{"formula": "La6NiSn2", "sg": "Fm-3m", "case": "(111) surface, 17.6 Å film", "xc": "r²SCAN", "near-Fermi-level density of states (DOS, window half-width ≈ 0.2 eV) [states/eV per atom]": 1.079}